Relaxed structures from a DFT study of the etch step (*Si)2(*SiBr)SiBr + MeOH(g) → (*Si)2(*SiBr)Si(OCH3) + HBr(g) (MeOH replacing Br) on Si(100)-(2×1), with one Br on each dimer atom

They can include metastable forms, forms that only their symmetry keeps from distorting, and reference structures, such as a clean host or a free molecule. Many lattices were held, and may come from another functional. Learned potentials proposed many of the starting structures, and made any amorphous part.

A slab (8 Br, 1 C, 20 H, 1 O and 56 Si atoms), relaxed in r2SCAN+rVV10 with the first 32 atoms held:
86
Lattice="10.8715 0 0 0 10.8715 0 0 0 27.5" pbc="T T F"
H 0.806 0.806 6.004
H 6.24 0.804 6
H 1.912 1.912 6.004
H 7.349 1.914 6
H 3.524 3.524 6.004
H 8.958 3.522 6
H 4.63 4.63 6.004
H 10.067 4.632 6
H 0.804 6.24 6
H 6.242 6.242 6.004
H 1.914 7.349 6
H 7.348 7.348 6.004
H 3.522 8.958 6
H 8.959 8.959 6.004
H 4.632 10.067 6
H 10.066 10.066 6.004
Si 0 0 6.927
Si 5.436 0 6.927
Si 2.718 2.718 6.927
Si 8.154 2.718 6.927
Si 0 5.436 6.927
Si 5.436 5.436 6.927
Si 2.718 8.154 6.927
Si 8.154 8.154 6.927
Si 4.077 1.359 8.286
Si 9.513 1.359 8.286
Si 1.359 4.077 8.286
Si 6.795 4.077 8.286
Si 4.077 6.795 8.286
Si 9.513 6.795 8.286
Si 1.359 9.513 8.286
Si 6.795 9.513 8.286
Si 8.131 0.022 9.641
Si 5.458 2.696 9.64
Si 10.849 2.74 9.641
Si 8.176 5.414 9.64
Si 2.695 5.458 9.64
Si 0.022 8.132 9.64
Si 5.414 8.176 9.64
Si 2.74 10.85 9.64
Si 1.359 1.36 10.917
Si 4.077 4.077 10.916
Si 6.795 6.796 10.916
Si 9.512 9.512 10.917
Si 6.795 1.359 11.074
Si 9.513 4.078 11.074
Si 1.358 6.796 11.074
Si 4.077 9.514 11.074
Si 0.001 0 12.237
Si 2.719 2.718 12.236
Si 5.436 5.436 12.234
Si 8.154 8.154 12.237
Si 5.436 0 12.472
Si 8.153 2.72 12.469
Si -0.001 5.437 12.472
Si 2.718 8.155 12.47
Si 9.577 1.294 13.715
Si 4.013 1.427 13.718
Si 1.428 4.014 13.716
Si 6.727 4.143 13.716
Si 4.144 6.73 13.713
Si 9.445 6.861 13.72
Si 6.862 9.448 13.718
Si 1.292 9.577 13.718
Si 2.213 0.504 14.923
Si 0.507 2.214 14.916
Si 4.933 3.223 14.929
Si 3.227 4.933 14.923
Si 7.645 5.94 14.926
Si 5.939 7.65 14.924
Si 10.365 8.659 14.927
Si 8.659 10.369 14.927
Br 2.713 0.001 17.03
Br 8.15 0.029 17.021
Br 5.416 2.71 17.028
Br 10.867 2.741 17.02
Br 2.723 5.446 17.023
Br 8.149 5.412 17.021
Br 0.005 8.138 17.024
Br 5.415 8.177 17.015
H 2.542 2.461 18.487
O 2.848 2.623 19.387
H 1.412 4.114 19.715
C 1.763 3.157 20.128
H 0.914 2.463 20.176
H 2.126 3.332 21.141

A slab (8 Br, 1 C, 20 H, 1 O and 56 Si atoms), relaxed in r2SCAN+rVV10 with the first 32 atoms held:
86
Lattice="10.8715 0 0 0 10.8715 0 0 0 27.5" pbc="T T F"
H 0.806 0.806 6.004
H 6.24 0.804 6
H 1.912 1.912 6.004
H 7.349 1.914 6
H 3.524 3.524 6.004
H 8.958 3.522 6
H 4.63 4.63 6.004
H 10.067 4.632 6
H 0.804 6.24 6
H 6.242 6.242 6.004
H 1.914 7.349 6
H 7.348 7.348 6.004
H 3.522 8.958 6
H 8.959 8.959 6.004
H 4.632 10.067 6
H 10.066 10.066 6.004
Si 0 0 6.927
Si 5.436 0 6.927
Si 2.718 2.718 6.927
Si 8.154 2.718 6.927
Si 0 5.436 6.927
Si 5.436 5.436 6.927
Si 2.718 8.154 6.927
Si 8.154 8.154 6.927
Si 4.077 1.359 8.286
Si 9.513 1.359 8.286
Si 1.359 4.077 8.286
Si 6.795 4.077 8.286
Si 4.077 6.795 8.286
Si 9.513 6.795 8.286
Si 1.359 9.513 8.286
Si 6.795 9.513 8.286
Si 8.139 0.015 9.639
Si 5.453 2.705 9.642
Si 10.849 2.747 9.641
Si 8.172 5.419 9.64
Si 2.693 5.458 9.642
Si 0.025 8.128 9.641
Si 5.417 8.168 9.645
Si 2.736 10.849 9.631
Si 1.361 1.358 10.906
Si 4.061 4.075 10.929
Si 6.799 6.792 10.936
Si 9.511 9.496 10.921
Si 6.809 1.373 11.056
Si 9.533 4.114 11.072
Si 1.346 6.779 11.082
Si 4.058 9.501 11.06
Si 2.684 2.727 12.246
Si 0.003 10.869 12.218
Si 5.423 5.434 12.254
Si 8.188 8.118 12.264
Si 5.431 0.002 12.408
Si 8.181 2.746 12.439
Si 10.868 5.455 12.528
Si 2.69 8.146 12.472
Si 6.855 9.469 13.635
Si 9.607 1.331 13.675
Si 4.021 1.406 13.658
Si 6.764 4.15 13.709
Si 4.134 6.757 13.744
Si 1.265 9.571 13.718
Si 1.404 4.009 13.793
Si 9.478 6.883 13.855
Si 3.32 4.852 14.849
Si 8.589 10.464 14.842
Si 2.261 0.463 14.882
Si 4.99 3.162 14.877
Si 5.954 7.708 14.885
Si 0.546 2.14 14.962
Si 7.603 5.963 14.955
Si 10.3 8.793 14.993
Br 0.128 5.596 16.132
O 2.878 4.984 16.54
H 1.82 5.196 16.569
Br 7.889 0.293 16.83
Br 2.885 10.749 16.934
Br 5.267 2.685 17.041
Br 5.558 8.36 16.981
Br 0.082 2.305 17.133
Br 7.749 5.416 17.113
Br 10.666 8.79 17.193
H 4.64 5.59 17.452
C 3.571 5.638 17.643
H 3.23 6.672 17.697
H 3.318 5.08 18.543

A slab (8 Br, 1 C, 20 H, 1 O and 56 Si atoms), relaxed in r2SCAN+rVV10 with the first 32 atoms held:
86
Lattice="10.8715 0 0 0 10.8715 0 0 0 27.5" pbc="T T F"
H 0.806 0.806 6.004
H 6.24 0.804 6
H 1.912 1.912 6.004
H 7.349 1.914 6
H 3.524 3.524 6.004
H 8.958 3.522 6
H 4.63 4.63 6.004
H 10.067 4.632 6
H 0.804 6.24 6
H 6.242 6.242 6.004
H 1.914 7.349 6
H 7.348 7.348 6.004
H 3.522 8.958 6
H 8.959 8.959 6.004
H 4.632 10.067 6
H 10.066 10.066 6.004
Si 0 0 6.927
Si 5.436 0 6.927
Si 2.718 2.718 6.927
Si 8.154 2.718 6.927
Si 0 5.436 6.927
Si 5.436 5.436 6.927
Si 2.718 8.154 6.927
Si 8.154 8.154 6.927
Si 4.077 1.359 8.286
Si 9.513 1.359 8.286
Si 1.359 4.077 8.286
Si 6.795 4.077 8.286
Si 4.077 6.795 8.286
Si 9.513 6.795 8.286
Si 1.359 9.513 8.286
Si 6.795 9.513 8.286
Si 8.14 0.013 9.643
Si 5.455 2.697 9.638
Si 10.849 2.745 9.643
Si 8.184 5.413 9.638
Si 2.691 5.458 9.639
Si 0.018 8.129 9.643
Si 5.42 8.171 9.642
Si 2.732 10.858 9.638
Si 1.356 1.368 10.925
Si 4.059 4.065 10.913
Si 6.816 6.796 10.917
Si 9.507 9.495 10.933
Si 6.809 1.369 11.06
Si 9.533 4.101 11.083
Si 1.337 6.774 11.076
Si 4.066 9.511 11.057
Si 5.447 5.419 12.201
Si 10.87 10.869 12.234
Si 2.677 2.752 12.263
Si 8.18 8.117 12.278
Si 5.436 0.006 12.425
Si 2.693 8.146 12.441
Si 8.177 2.733 12.456
Si -0.001 5.443 12.536
Si 4.152 6.734 13.648
Si 9.591 1.311 13.71
Si 4.017 1.426 13.658
Si 6.755 4.158 13.699
Si 6.849 9.463 13.668
Si 1.286 9.566 13.711
Si 1.402 4.024 13.846
Si 9.474 6.865 13.855
Si 2.268 0.468 14.884
Si 4.989 3.177 14.888
Si 3.335 4.909 14.862
Si 5.908 7.681 14.867
Si 8.607 10.411 14.886
Si 0.539 2.127 14.969
Si 7.588 5.969 14.958
Si 10.341 8.757 14.978
Br 0.092 5.481 16.143
O 2.932 5.479 16.475
H 1.856 5.575 16.503
Br 5.263 8.161 16.95
Br 5.494 2.571 16.972
Br 2.913 10.844 16.953
Br 7.922 10.867 16.95
Br 0.029 2.218 17.138
Br 7.731 5.468 17.128
Br 10.828 8.705 17.153
H 4.557 5.275 17.743
C 3.475 5.201 17.802
H 3.159 4.206 18.114
H 3.072 5.974 18.455

A slab (8 Br, 1 C, 20 H, 1 O and 56 Si atoms), relaxed in r2SCAN+rVV10 with the first 32 atoms held:
86
Lattice="10.8715 0 0 0 10.8715 0 0 0 27.5" pbc="T T F"
H 0.806 0.806 6.004
H 6.24 0.804 6
H 1.912 1.912 6.004
H 7.349 1.914 6
H 3.524 3.524 6.004
H 8.958 3.522 6
H 4.63 4.63 6.004
H 10.067 4.632 6
H 0.804 6.24 6
H 6.242 6.242 6.004
H 1.914 7.349 6
H 7.348 7.348 6.004
H 3.522 8.958 6
H 8.959 8.959 6.004
H 4.632 10.067 6
H 10.066 10.066 6.004
Si 0 0 6.927
Si 5.436 0 6.927
Si 2.718 2.718 6.927
Si 8.154 2.718 6.927
Si 0 5.436 6.927
Si 5.436 5.436 6.927
Si 2.718 8.154 6.927
Si 8.154 8.154 6.927
Si 4.077 1.359 8.286
Si 9.513 1.359 8.286
Si 1.359 4.077 8.286
Si 6.795 4.077 8.286
Si 4.077 6.795 8.286
Si 9.513 6.795 8.286
Si 1.359 9.513 8.286
Si 6.795 9.513 8.286
Si 8.131 0.023 9.641
Si 5.459 2.697 9.639
Si 10.849 2.74 9.639
Si 8.17 5.415 9.645
Si 2.696 5.458 9.64
Si 0.023 8.132 9.638
Si 5.415 8.175 9.641
Si 2.742 10.847 9.641
Si 1.359 1.359 10.912
Si 4.079 4.077 10.915
Si 6.785 6.792 10.927
Si 9.513 9.512 10.914
Si 6.795 1.361 11.075
Si 9.508 4.073 11.072
Si 1.36 6.798 11.072
Si 4.082 9.512 11.076
Si -0.001 0.004 12.233
Si 2.723 2.714 12.227
Si 8.156 8.154 12.234
Si 5.421 5.435 12.254
Si 5.44 0.004 12.474
Si 8.151 2.716 12.477
Si 10.87 5.432 12.458
Si 2.727 8.15 12.47
Si 9.578 1.288 13.724
Si 4.015 1.432 13.718
Si 1.433 4.015 13.693
Si 6.722 4.141 13.727
Si 4.122 6.717 13.747
Si 9.448 6.853 13.709
Si 6.875 9.455 13.717
Si 1.302 9.583 13.702
Si 2.211 0.511 14.919
Si 0.511 2.226 14.904
Si 4.918 3.235 14.935
Si 7.641 5.948 14.922
Si 5.938 7.661 14.902
Si 10.395 8.637 14.907
Si 8.685 10.349 14.94
Si 3.173 4.927 14.984
O 2.562 5.22 16.468
Br 2.688 0.014 17.032
Br 5.473 2.632 17.012
Br 0.021 2.779 17.006
Br 8.123 5.464 17.04
Br 0.124 8.04 16.967
Br 5.42 8.247 16.987
Br 8.228 10.851 17.055
H 4.332 5.487 17.567
C 3.247 5.487 17.696
H 2.928 6.465 18.063
H 2.97 4.715 18.417
H 0.179 5.275 18.377
Br 0.038 5.462 19.784

A slab (8 Br, 1 C, 20 H, 1 O and 56 Si atoms), relaxed in r2SCAN+rVV10 with the first 32 atoms held:
86
Lattice="10.8715 0 0 0 10.8715 0 0 0 27.5" pbc="T T F"
H 0.806 0.806 6.004
H 6.24 0.804 6
H 1.912 1.912 6.004
H 7.349 1.914 6
H 3.524 3.524 6.004
H 8.958 3.522 6
H 4.63 4.63 6.004
H 10.067 4.632 6
H 0.804 6.24 6
H 6.242 6.242 6.004
H 1.914 7.349 6
H 7.348 7.348 6.004
H 3.522 8.958 6
H 8.959 8.959 6.004
H 4.632 10.067 6
H 10.066 10.066 6.004
Si 0 0 6.927
Si 5.436 0 6.927
Si 2.718 2.718 6.927
Si 8.154 2.718 6.927
Si 0 5.436 6.927
Si 5.436 5.436 6.927
Si 2.718 8.154 6.927
Si 8.154 8.154 6.927
Si 4.077 1.359 8.286
Si 9.513 1.359 8.286
Si 1.359 4.077 8.286
Si 6.795 4.077 8.286
Si 4.077 6.795 8.286
Si 9.513 6.795 8.286
Si 1.359 9.513 8.286
Si 6.795 9.513 8.286
Si 8.132 0.022 9.641
Si 5.458 2.695 9.64
Si 10.849 2.74 9.64
Si 8.176 5.414 9.641
Si 2.696 5.458 9.641
Si 0.022 8.131 9.641
Si 5.414 8.175 9.64
Si 2.741 10.849 9.64
Si 1.359 1.358 10.916
Si 4.076 4.076 10.916
Si 6.794 6.794 10.918
Si 9.512 9.511 10.917
Si 6.795 1.358 11.074
Si 9.513 4.077 11.074
Si 1.359 6.794 11.075
Si 4.077 9.511 11.075
Si 0 -0.001 12.235
Si 2.718 2.716 12.236
Si 5.435 5.435 12.236
Si 8.154 8.152 12.238
Si 8.154 2.717 12.469
Si 0 5.435 12.471
Si 2.719 8.152 12.471
Si 5.437 10.869 12.471
Si 9.577 1.29 13.715
Si 4.013 1.424 13.715
Si 1.427 4.011 13.717
Si 6.729 4.142 13.715
Si 4.142 6.727 13.719
Si 9.446 6.859 13.719
Si 6.861 9.444 13.721
Si 1.292 9.575 13.715
Si 2.21 0.505 14.917
Si 0.502 2.213 14.921
Si 4.931 3.222 14.922
Si 3.222 4.93 14.929
Si 7.648 5.937 14.927
Si 5.939 7.645 14.928
Si 10.368 8.655 14.927
Si 8.66 10.365 14.928
Br 8.147 0.018 17.022
Br -0.001 2.718 17.026
Br 5.436 2.707 17.022
Br 2.717 5.398 17.034
Br 8.163 5.409 17.02
Br 0.027 8.13 17.017
Br 5.409 8.156 17.022
Br 2.724 10.863 17.023
H 2.524 2.518 18.516
O 2.653 2.826 19.42
H 4.197 1.452 19.76
H 2.566 0.891 20.22
C 3.227 1.767 20.168
H 3.383 2.141 21.18

A slab (8 Br, 1 C, 20 H, 1 O and 56 Si atoms), relaxed in r2SCAN+rVV10 with the first 32 atoms held:
86
Lattice="10.8715 0 0 0 10.8715 0 0 0 27.5" pbc="T T F"
H 0.806 0.806 6.004
H 6.24 0.804 6
H 1.912 1.912 6.004
H 7.349 1.914 6
H 3.524 3.524 6.004
H 8.958 3.522 6
H 4.63 4.63 6.004
H 10.067 4.632 6
H 0.804 6.24 6
H 6.242 6.242 6.004
H 1.914 7.349 6
H 7.348 7.348 6.004
H 3.522 8.958 6
H 8.959 8.959 6.004
H 4.632 10.067 6
H 10.066 10.066 6.004
Si 0 0 6.927
Si 5.436 0 6.927
Si 2.718 2.718 6.927
Si 8.154 2.718 6.927
Si 0 5.436 6.927
Si 5.436 5.436 6.927
Si 2.718 8.154 6.927
Si 8.154 8.154 6.927
Si 4.077 1.359 8.286
Si 9.513 1.359 8.286
Si 1.359 4.077 8.286
Si 6.795 4.077 8.286
Si 4.077 6.795 8.286
Si 9.513 6.795 8.286
Si 1.359 9.513 8.286
Si 6.795 9.513 8.286
Si 8.132 0.022 9.641
Si 5.458 2.696 9.64
Si 10.849 2.74 9.64
Si 8.175 5.414 9.641
Si 2.695 5.458 9.641
Si 0.022 8.132 9.64
Si 5.414 8.175 9.641
Si 2.741 10.849 9.64
Si 1.359 1.359 10.915
Si 4.076 4.077 10.917
Si 6.795 6.795 10.919
Si 9.512 9.512 10.917
Si 6.795 1.359 11.074
Si 9.512 4.077 11.074
Si 1.359 6.795 11.075
Si 4.077 9.512 11.075
Si 0 0 12.235
Si 2.717 2.718 12.235
Si 5.434 5.435 12.238
Si 8.154 8.154 12.239
Si 8.153 2.718 12.47
Si 0 5.436 12.471
Si 2.719 8.153 12.471
Si 5.437 10.87 12.472
Si 9.578 1.292 13.715
Si 4.013 1.426 13.715
Si 1.427 4.013 13.716
Si 6.729 4.142 13.718
Si 4.143 6.729 13.72
Si 9.447 6.86 13.72
Si 6.861 9.446 13.722
Si 1.292 9.577 13.716
Si 2.211 0.508 14.917
Si 0.503 2.215 14.921
Si 4.928 3.225 14.924
Si 3.221 4.933 14.93
Si 7.649 5.938 14.928
Si 5.94 7.647 14.929
Si 10.368 8.658 14.929
Si 8.661 10.368 14.928
Br 8.145 0.025 17.021
Br 0.002 2.727 17.021
Br 5.416 2.71 17.029
Br 2.711 5.406 17.034
Br 8.167 5.405 17.018
Br 0.024 8.138 17.021
Br 5.417 8.16 17.025
Br 2.721 10.867 17.024
H 2.737 2.549 18.563
O 2.589 2.82 19.476
H 1.116 1.352 19.74
H 2.761 0.873 20.236
C 2.054 1.712 20.183
H 1.85 2.053 21.199

A slab (8 Br, 1 C, 20 H, 1 O and 56 Si atoms), relaxed in r2SCAN+rVV10 with the first 32 atoms held:
86
Lattice="10.8715 0 0 0 10.8715 0 0 0 27.5" pbc="T T F"
H 0.806 0.806 6.004
H 6.24 0.804 6
H 1.912 1.912 6.004
H 7.349 1.914 6
H 3.524 3.524 6.004
H 8.958 3.522 6
H 4.63 4.63 6.004
H 10.067 4.632 6
H 0.804 6.24 6
H 6.242 6.242 6.004
H 1.914 7.349 6
H 7.348 7.348 6.004
H 3.522 8.958 6
H 8.959 8.959 6.004
H 4.632 10.067 6
H 10.066 10.066 6.004
Si 0 0 6.927
Si 5.436 0 6.927
Si 2.718 2.718 6.927
Si 8.154 2.718 6.927
Si 0 5.436 6.927
Si 5.436 5.436 6.927
Si 2.718 8.154 6.927
Si 8.154 8.154 6.927
Si 4.077 1.359 8.286
Si 9.513 1.359 8.286
Si 1.359 4.077 8.286
Si 6.795 4.077 8.286
Si 4.077 6.795 8.286
Si 9.513 6.795 8.286
Si 1.359 9.513 8.286
Si 6.795 9.513 8.286
Si 8.131 0.022 9.64
Si 5.458 2.695 9.64
Si 10.849 2.74 9.64
Si 8.176 5.414 9.641
Si 2.696 5.458 9.64
Si 0.022 8.131 9.64
Si 5.414 8.176 9.64
Si 2.74 10.849 9.641
Si 1.359 1.359 10.917
Si 4.076 4.076 10.916
Si 6.795 6.795 10.917
Si 9.512 9.512 10.916
Si 6.795 1.358 11.074
Si 9.513 4.076 11.075
Si 1.359 6.794 11.074
Si 4.077 9.512 11.075
Si 0 -0.001 12.235
Si 2.718 2.717 12.236
Si 5.436 5.435 12.235
Si 8.154 8.153 12.238
Si 5.436 -0.001 12.472
Si 8.154 2.716 12.47
Si 0.001 5.434 12.472
Si 2.718 8.152 12.47
Si 9.58 1.292 13.716
Si 4.01 1.424 13.717
Si 1.426 4.009 13.719
Si 6.728 4.14 13.715
Si 4.143 6.727 13.716
Si 9.447 6.859 13.718
Si 6.861 9.446 13.72
Si 1.294 9.577 13.714
Si 2.213 0.502 14.924
Si 0.505 2.211 14.926
Si 4.931 3.221 14.926
Si 3.224 4.93 14.926
Si 7.647 5.937 14.923
Si 5.94 7.646 14.924
Si 10.369 8.657 14.924
Si 8.662 10.366 14.925
Br 8.152 0.016 17.024
Br 5.448 2.696 17.017
Br 10.864 2.73 17.02
Br 2.705 5.447 17.02
Br 8.164 5.415 17.019
Br 0.018 8.141 17.021
Br 5.427 8.161 17.023
Br 2.737 10.854 17.015
O 2.724 2.706 19.319
H 1.323 1.277 19.61
H 3.29 3.293 19.829
C 1.953 1.925 20.221
H 2.58 1.295 20.864
H 1.303 2.544 20.853

A slab (8 Br, 1 C, 20 H, 1 O and 56 Si atoms), relaxed in r2SCAN+rVV10 with the first 32 atoms held:
86
Lattice="10.8715 0 0 0 10.8715 0 0 0 27.5" pbc="T T F"
H 0.806 0.806 6.004
H 6.24 0.804 6
H 1.912 1.912 6.004
H 7.349 1.914 6
H 3.524 3.524 6.004
H 8.958 3.522 6
H 4.63 4.63 6.004
H 10.067 4.632 6
H 0.804 6.24 6
H 6.242 6.242 6.004
H 1.914 7.349 6
H 7.348 7.348 6.004
H 3.522 8.958 6
H 8.959 8.959 6.004
H 4.632 10.067 6
H 10.066 10.066 6.004
Si 0 0 6.927
Si 5.436 0 6.927
Si 2.718 2.718 6.927
Si 8.154 2.718 6.927
Si 0 5.436 6.927
Si 5.436 5.436 6.927
Si 2.718 8.154 6.927
Si 8.154 8.154 6.927
Si 4.077 1.359 8.286
Si 9.513 1.359 8.286
Si 1.359 4.077 8.286
Si 6.795 4.077 8.286
Si 4.077 6.795 8.286
Si 9.513 6.795 8.286
Si 1.359 9.513 8.286
Si 6.795 9.513 8.286
Si 8.132 0.022 9.641
Si 5.458 2.696 9.64
Si 10.849 2.74 9.64
Si 8.175 5.414 9.64
Si 2.695 5.458 9.641
Si 0.022 8.132 9.64
Si 5.414 8.176 9.641
Si 2.74 10.85 9.64
Si 1.359 1.359 10.916
Si 4.076 4.077 10.916
Si 6.795 6.795 10.917
Si 9.513 9.513 10.917
Si 6.794 1.359 11.074
Si 9.512 4.078 11.073
Si 1.358 6.796 11.074
Si 4.077 9.513 11.074
Si 0 0 12.237
Si 2.718 2.717 12.235
Si 5.435 5.435 12.235
Si 8.154 8.154 12.238
Si 5.435 0 12.471
Si 8.153 2.719 12.468
Si 10.869 5.438 12.47
Si 2.716 8.155 12.47
Si 9.576 1.293 13.715
Si 4.008 1.424 13.717
Si 1.422 4.01 13.712
Si 6.729 4.143 13.717
Si 4.143 6.731 13.713
Si 9.444 6.862 13.721
Si 6.86 9.447 13.718
Si 1.291 9.579 13.719
Si 2.211 0.504 14.928
Si 0.503 2.212 14.92
Si 4.931 3.222 14.923
Si 3.223 4.929 14.913
Si 7.645 5.94 14.928
Si 5.937 7.65 14.925
Si 10.365 8.66 14.928
Si 8.656 10.369 14.927
Br 2.716 0.026 17.033
Br 8.139 0.029 17.018
Br 5.42 2.712 17.026
Br 10.869 2.728 17.023
Br 2.704 5.44 17.015
Br 8.158 5.419 17.024
Br 0.018 8.15 17.024
Br 5.408 8.177 17.015
H 2.599 2.723 18.546
O 2.794 2.512 19.466
H 3.964 4.236 19.692
C 3.104 3.723 20.14
H 2.252 4.417 20.158
H 3.353 3.458 21.168

A slab (7 Br, 1 C, 19 H, 1 O and 56 Si atoms), relaxed in r2SCAN+rVV10 with the first 32 atoms held:
84
Lattice="10.8715 0 0 0 10.8715 0 0 0 27.5" pbc="T T F"
H 0.806 0.806 6.004
H 6.24 0.804 6
H 1.912 1.912 6.004
H 7.349 1.914 6
H 3.524 3.524 6.004
H 8.958 3.522 6
H 4.63 4.63 6.004
H 10.067 4.632 6
H 0.804 6.24 6
H 6.242 6.242 6.004
H 1.914 7.349 6
H 7.348 7.348 6.004
H 3.522 8.958 6
H 8.959 8.959 6.004
H 4.632 10.067 6
H 10.066 10.066 6.004
Si 0 0 6.927
Si 5.436 0 6.927
Si 2.718 2.718 6.927
Si 8.154 2.718 6.927
Si 0 5.436 6.927
Si 5.436 5.436 6.927
Si 2.718 8.154 6.927
Si 8.154 8.154 6.927
Si 4.077 1.359 8.286
Si 9.513 1.359 8.286
Si 1.359 4.077 8.286
Si 6.795 4.077 8.286
Si 4.077 6.795 8.286
Si 9.513 6.795 8.286
Si 1.359 9.513 8.286
Si 6.795 9.513 8.286
Si 8.131 0.022 9.642
Si 5.46 2.693 9.637
Si 10.849 2.739 9.641
Si 8.176 5.413 9.642
Si 2.695 5.458 9.639
Si 0.019 8.134 9.64
Si 5.415 8.177 9.64
Si 2.74 10.851 9.642
Si 1.36 1.361 10.919
Si 4.079 4.074 10.908
Si 6.795 6.795 10.916
Si 9.51 9.513 10.921
Si 6.795 1.359 11.077
Si 9.51 4.071 11.076
Si 1.356 6.796 11.07
Si 4.082 9.516 11.075
Si -0.001 0.003 12.24
Si 2.723 2.723 12.232
Si 5.435 5.43 12.227
Si 8.149 8.153 12.242
Si 5.44 0.003 12.48
Si 8.149 2.713 12.479
Si 0.001 5.429 12.463
Si 2.723 8.153 12.46
Si 9.573 1.285 13.731
Si 4.013 1.436 13.72
Si 1.44 4.022 13.709
Si 6.717 4.141 13.719
Si 4.134 6.713 13.699
Si 9.446 6.85 13.71
Si 6.864 9.447 13.735
Si 1.302 9.578 13.709
Si 2.209 0.513 14.918
Si 0.508 2.227 14.901
Si 4.913 3.241 14.938
Si 7.64 5.943 14.92
Si 5.921 7.639 14.908
Si 10.394 8.63 14.914
Si 8.682 10.34 14.944
Si 3.197 4.967 14.979
O 2.719 5.533 16.428
Br 2.706 0.035 17.033
Br 5.535 2.631 16.996
Br 0.023 2.819 16.995
Br 8.135 5.456 17.034
Br 0.123 8.038 16.972
Br 5.329 8.101 17.006
Br 8.21 10.809 17.065
C 2.928 5.085 17.764
H 2.764 4.008 17.851
H 3.942 5.329 18.089
H 2.206 5.609 18.394

A slab (7 Br, 1 C, 19 H, 1 O and 56 Si atoms), relaxed in r2SCAN+rVV10 with the first 32 atoms held:
84
Lattice="10.8715 0 0 0 10.8715 0 0 0 27.5" pbc="T T F"
H 0.806 0.806 6.004
H 6.24 0.804 6
H 1.912 1.912 6.004
H 7.349 1.914 6
H 3.524 3.524 6.004
H 8.958 3.522 6
H 4.63 4.63 6.004
H 10.067 4.632 6
H 0.804 6.24 6
H 6.242 6.242 6.004
H 1.914 7.349 6
H 7.348 7.348 6.004
H 3.522 8.958 6
H 8.959 8.959 6.004
H 4.632 10.067 6
H 10.066 10.066 6.004
Si 0 0 6.927
Si 5.436 0 6.927
Si 2.718 2.718 6.927
Si 8.154 2.718 6.927
Si 0 5.436 6.927
Si 5.436 5.436 6.927
Si 2.718 8.154 6.927
Si 8.154 8.154 6.927
Si 4.077 1.359 8.286
Si 9.513 1.359 8.286
Si 1.359 4.077 8.286
Si 6.795 4.077 8.286
Si 4.077 6.795 8.286
Si 9.513 6.795 8.286
Si 1.359 9.513 8.286
Si 6.795 9.513 8.286
Si 8.131 0.022 9.641
Si 5.46 2.696 9.639
Si 10.849 2.739 9.639
Si 8.172 5.414 9.643
Si 2.696 5.458 9.64
Si 0.022 8.133 9.639
Si 5.415 8.175 9.641
Si 2.742 10.847 9.641
Si 1.359 1.357 10.913
Si 4.079 4.076 10.913
Si 6.787 6.791 10.925
Si 9.512 9.513 10.917
Si 6.796 1.36 11.076
Si 9.508 4.072 11.073
Si 1.361 6.798 11.072
Si 4.082 9.513 11.076
Si 10.87 0.003 12.237
Si 2.723 2.712 12.225
Si 5.424 5.433 12.249
Si 8.155 8.152 12.236
Si 5.442 0.003 12.475
Si 8.153 2.714 12.479
Si 0 5.431 12.457
Si 2.727 8.151 12.469
Si 9.583 1.29 13.731
Si 4.015 1.432 13.718
Si 1.436 4.014 13.691
Si 6.721 4.138 13.725
Si 4.127 6.719 13.738
Si 9.449 6.85 13.709
Si 6.876 9.453 13.722
Si 1.301 9.58 13.705
Si 2.211 0.509 14.919
Si 0.516 2.23 14.913
Si 4.913 3.239 14.934
Si 7.644 5.941 14.921
Si 5.941 7.654 14.904
Si 10.394 8.633 14.912
Si 8.687 10.348 14.941
Si 3.175 4.936 14.977
O 2.547 5.244 16.447
Br 5.455 2.639 17.017
Br 0.043 2.805 17.009
Br 8.123 5.435 17.034
Br 0.117 8.025 16.97
Br 5.412 8.197 17
Br 2.695 10.864 17.027
Br 8.218 10.848 17.056
H 4.228 5.374 17.692
C 3.143 5.498 17.717
H 2.906 6.522 18.016
H 2.714 4.794 18.433

A slab (7 Br, 1 C, 19 H, 1 O and 56 Si atoms), relaxed in r2SCAN+rVV10 with the first 32 atoms held:
84
Lattice="10.8715 0 0 0 10.8715 0 0 0 27.5" pbc="T T F"
H 0.806 0.806 6.004
H 6.24 0.804 6
H 1.912 1.912 6.004
H 7.349 1.914 6
H 3.524 3.524 6.004
H 8.958 3.522 6
H 4.63 4.63 6.004
H 10.067 4.632 6
H 0.804 6.24 6
H 6.242 6.242 6.004
H 1.914 7.349 6
H 7.348 7.348 6.004
H 3.522 8.958 6
H 8.959 8.959 6.004
H 4.632 10.067 6
H 10.066 10.066 6.004
Si 0 0 6.927
Si 5.436 0 6.927
Si 2.718 2.718 6.927
Si 8.154 2.718 6.927
Si 0 5.436 6.927
Si 5.436 5.436 6.927
Si 2.718 8.154 6.927
Si 8.154 8.154 6.927
Si 4.077 1.359 8.286
Si 9.513 1.359 8.286
Si 1.359 4.077 8.286
Si 6.795 4.077 8.286
Si 4.077 6.795 8.286
Si 9.513 6.795 8.286
Si 1.359 9.513 8.286
Si 6.795 9.513 8.286
Si 8.131 0.022 9.641
Si 5.457 2.694 9.639
Si 10.85 2.74 9.641
Si 8.178 5.412 9.64
Si 2.695 5.458 9.64
Si 0.02 8.131 9.639
Si 5.414 8.177 9.639
Si 2.739 10.854 9.643
Si 1.361 1.366 10.924
Si 4.077 4.075 10.913
Si 6.796 6.795 10.912
Si 9.511 9.512 10.917
Si 6.793 1.359 11.075
Si 9.511 4.072 11.076
Si 1.356 6.794 11.072
Si 4.08 9.516 11.073
Si 0 -0.001 12.235
Si 2.719 2.729 12.247
Si 5.44 5.432 12.226
Si 8.149 8.154 12.237
Si 5.438 0.002 12.478
Si 8.149 2.714 12.475
Si 0.001 5.428 12.469
Si 2.722 8.154 12.459
Si 9.569 1.279 13.72
Si 4.014 1.432 13.724
Si 1.434 4.027 13.734
Si 6.721 4.141 13.718
Si 4.138 6.717 13.694
Si 9.443 6.852 13.707
Si 6.861 9.443 13.729
Si 1.3 9.578 13.709
Si 2.207 0.513 14.921
Si 0.496 2.217 14.899
Si 4.915 3.24 14.93
Si 7.639 5.945 14.921
Si 5.92 7.641 14.914
Si 10.39 8.632 14.911
Si 8.675 10.339 14.939
Si 3.218 4.975 14.976
O 2.898 5.589 16.45
Br 2.705 0.046 17.038
Br 5.516 2.693 17.011
Br 10.811 2.756 16.99
Br 8.149 5.466 17.032
Br 0.13 8.037 16.967
Br 5.34 8.121 17.007
Br 8.176 10.808 17.053
H 2.735 3.876 17.648
C 2.69 4.966 17.716
H 1.706 5.261 18.086
H 3.465 5.315 18.401
